Relaxed structures from a DFT study of the reaction SiH3N(CH3)2* → SiH2N(CH3)2* + H* on Si-terminated NiSi2(111) precovered with 8.7 Cl per nm²

They can include metastable forms and reference structures, such as a clean host or a free molecule. Learned potentials proposed many of the starting structures, and made any amorphous part.

A slab (Cl10Ni36Si72), relaxed in rev-vdW-DF2 with the first 54 atoms held:
118
Lattice="11.5344 0 0 -5.7672 9.9891 0 0 0 30" pbc="T T F"
Si 0 2.22 6
Si 3.845 2.22 6
Si 7.69 2.22 6
Si -1.922 5.55 6
Si 1.922 5.55 6
Si 5.767 5.55 6
Si -3.845 8.879 6
Si 0 8.879 6
Si 3.845 8.879 6
Ni 1.922 1.11 6.785
Ni 5.767 1.11 6.785
Ni 9.612 1.11 6.785
Ni 0 4.44 6.785
Ni 3.845 4.44 6.785
Ni 7.69 4.44 6.785
Ni -1.922 7.769 6.785
Ni 1.922 7.769 6.785
Ni 5.767 7.769 6.785
Si 0 0 7.57
Si 3.845 0 7.57
Si 7.69 0 7.57
Si -1.922 3.33 7.57
Si 1.922 3.33 7.57
Si 5.767 3.33 7.57
Si -3.845 6.659 7.57
Si 0 6.659 7.57
Si 3.845 6.659 7.57
Si 1.922 1.11 9.139
Si 5.767 1.11 9.139
Si 9.612 1.11 9.139
Si 0 4.44 9.139
Si 3.845 4.44 9.139
Si 7.69 4.44 9.139
Si -1.922 7.769 9.139
Si 1.922 7.769 9.139
Si 5.767 7.769 9.139
Ni 0 0 9.924
Ni 3.845 0 9.924
Ni 7.69 0 9.924
Ni -1.922 3.33 9.924
Ni 1.922 3.33 9.924
Ni 5.767 3.33 9.924
Ni -3.845 6.659 9.924
Ni 0 6.659 9.924
Ni 3.845 6.659 9.924
Si 0 2.22 10.709
Si 3.845 2.22 10.709
Si 7.69 2.22 10.709
Si -1.922 5.55 10.709
Si 1.922 5.55 10.709
Si 5.767 5.55 10.709
Si -3.845 8.879 10.709
Si 0 8.879 10.709
Si 3.845 8.879 10.709
Si -1.89 3.324 12.286
Si 1.945 3.326 12.277
Si 5.792 3.32 12.286
Si -3.814 6.649 12.275
Si 0.044 6.638 12.288
Si 3.884 6.632 12.275
Si -1.897 9.968 12.305
Si 1.953 9.96 12.309
Si 5.774 9.972 12.281
Ni 0.026 2.217 13.042
Ni 3.858 2.226 13.047
Ni -1.882 5.54 13.031
Ni 1.977 5.53 13.044
Ni 5.818 5.531 13.033
Ni -3.847 8.873 13.007
Ni 7.728 2.218 13.054
Ni 0.04 8.836 13.076
Ni 3.873 8.828 13.065
Si 1.941 1.096 13.848
Si 5.782 1.098 13.755
Si 9.654 1.067 13.783
Si 0.046 4.449 13.851
Si 7.738 4.437 13.889
Si 3.903 4.453 13.921
Si 1.961 7.719 13.939
Si 5.792 7.728 13.941
Si -1.931 7.754 13.857
Si -1.918 5.53 15.441
Si 5.906 5.509 15.422
Si -3.879 8.89 15.384
Si 7.731 2.134 15.49
Si 0.048 2.192 15.455
Si 3.841 2.226 15.476
Si 2.024 5.518 15.462
Si 3.89 8.735 15.532
Si -0.055 8.815 15.534
Ni 9.67 1.002 16.005
Ni 5.753 1.06 15.973
Ni 1.935 1.09 16.132
Ni 0.065 4.434 16.097
Ni -2.031 7.766 16.127
Ni 7.78 4.282 16.172
Ni 3.96 4.452 16.226
Ni 1.837 7.736 16.217
Ni 5.847 7.678 16.281
Si 7.674 0.022 16.87
Si -1.772 3.183 16.902
Si 5.778 3.187 16.934
Si -1.916 9.986 16.948
Si 1.968 3.329 16.962
Si -0.176 6.608 16.977
Si 5.779 9.941 17
Si 4.494 6.286 17.616
Si -3.783 7.318 17.591
Cl 7.889 5.268 18.229
Cl 2.649 7.209 18.283
Cl 7.694 0.229 18.929
Cl 11.193 0.052 19.04
Cl 4.199 0.201 18.975
Cl 5.864 2.96 18.988
Cl -1.584 3.082 18.97
Cl -0.372 6.588 19.053
Cl -3.718 8.002 19.546
Cl 5.051 6.003 19.613
